Calculated properties

dried amorphous SiO2, with strained, exposed Si and 1.4 free OH per nm², reaction O-H* + SiH3(NiPr2) → O-SiH3* + HNiPr2 (first ligand exchange), simulation cell of area 1.45 nm² by HSE06-D3(BJ)//r2SCAN+rVV10 with a CCSD(T) cluster correction (remark: r2SCAN+rVV10 missed its lab check on barriers; one patch of a glass that a learned potential made) -> transition-state energy (relative to the separated reactants) -0.62 eV, reverse barrier (from the adsorbed products) 0.98 eV, overall barrier (largest rise from any state to a later one, desorption included) 0.70 eV